DFT results

compound, case, method, remark, result
the reaction (CH3)2NNH2* → N(CH3)2* + NH2* on Mo(110) precovered with 10.7 CO per nm², 1.12 nm² cell, harmonic transition-state theory on RPBE//rev-vdW-DF2, "any barrier to entering the layer is left out; may be too fast, as any rise to the separated fragments isn't counted", "log10 of the reaction probability per collision from the gas (300 °C, if the layer doesn't block it) -28.4"
adsorbed Nb(CH₃)₃Cl₂ on the silicon-terminated (101̄2) surface of NbSi₂ already bearing 3.3 N(CH₃)₂ per square nanometer, in-plane cell area 1.53 nm², RPBE//rev-vdW-DF2, "the search may have missed a lower arrangement of the layer; a rough estimate, and no saddle; the path's top lies elsewhere", "energy to press the molecule through the layer, relative to the gas 3.27 eV"